DFT results

Formula & Space group & Case & Functional & Result \\
\hline
Mg$_{4}$SSe$_{3}$ & No. 221 & -1.6% [110] uniaxial strain & BLYP & strain energy 1.887 meV atom⁻¹; applied uniaxial stress (σ > 0 for tension) -1.753 GPa \\
Zn$_{3}$CdTe$_{4}$ & No. 160 & +4.5% [11$\bar{2}$0] uniaxial strain, lateral dimensions fixed & DFT (PBEsol) & strain energy 13.49 meV atom⁻¹; applied uniaxial stress (σ > 0 for tension) 3.142 GPa \\
Ga3VO7 & R3m & -1% biaxial strain in the (11-20) plane & DFT (PBEsol) & strain energy 1.588 meV atom⁻¹; mean in-plane normal stress in the tension-positive convention -2.124 GPa \\
Hg$_{2}$Te$_{2}$Se$_{3}$S & No. 8 & (001) biaxial strain, ε = +1.5% & r²SCAN+D3(BJ) & strain energy 3.815 meV atom⁻¹; mean in-plane normal stress in the tension-positive convention 1.463 GPa \\
GaBP$_{2}$ & No. 115 & -0.8% [100] uniaxial strain & DFT-LDA & strain energy 0.687 meV atom⁻¹; applied uniaxial stress (σ > 0 for tension) -1.697 GPa \\
MoSSe & No. 8 & (100) biaxial strain, ε = +1.5% & rVV10 & strain energy 5.955 meV atom⁻¹; mean in-plane normal stress in the tension-positive convention 3.136 GPa \\
Mg$_{2}$Si & No. 225 & (111) biaxial strain, ε = -2% & r2SCAN meta-GGA & strain energy 7.892 meV atom⁻¹; mean in-plane normal stress in the tension-positive convention -3.105 GPa \\
Li$_{6}$S$_{2}$Se & No. 139 & (001) biaxial strain, ε = -0.75% & optB88-vdW & strain energy 0.621 meV atom⁻¹; mean in-plane normal stress in the tension-positive convention -0.682 GPa \\